DFT results

AuCuGa (P4₂/mmc) by r2SCAN -> principal EFG component Vzz at the Au site 32.3 ×10²¹ V/m², ηQ(Au) 0.28
Ca₄PtZn₃ (Pmm2) by r2SCAN -> principal EFG component Vzz at the Pt site -14.6 ×10²¹ V/m², ηQ(Pt) 0.96
MgPtSm (P-62m), neutral Sm vacancy (V_Sm), Sm-rich by r2SCAN -> ΔEf without atomic relaxation 3.20 eV
IrV₅ (Cmmm), 193Ir Mössbauer spectrum by r2SCAN -> electric quadrupole splitting at the iridium nucleus 3.94 mm/s, principal EFG component Vzz at the Ir site 25.4 ×10²¹ V/m², ηQ(Ir) 0.19
C₂Mo₅ (C2/c) by r2SCAN -> lowest unscreened intraband plasma energy over electric-field directions 3.25 eV
P-62m CaAgAs(10-10) on C2221 Y3TaO7(110) by r2SCAN+rVV10 with HSE06 band edges (remark: this method missed its lab check) -> CBM of CaAgAs relative to Y₃TaO₇ -0.93 eV
Cl₄CsLiPu (P2₁/m) by r2SCAN+rVV10 shifted to the HSE06 gap -> optical absorption coefficient for vertical transitions at a wavelength of 589 nm 5.6 per μm
Ca₄Fe₃H₂₂Mg₄ (P-43m), p-type carriers by HSE06+SOC (remark: The holes are so heavy that they may hop rather than move in bands, which the calculation assumes) -> Seebeck coefficient at room temperature and a carrier concentration of 1e+18 cm⁻³ 835 uV/K, Seebeck coefficient at room temperature and a carrier concentration of 1e+19 cm⁻³ 636 uV/K, Seebeck coefficient at room temperature and a carrier concentration of 1e+20 cm⁻³ 438 uV/K, Seebeck coefficient at room temperature and a carrier concentration of 1e+21 cm⁻³ 238 uV/K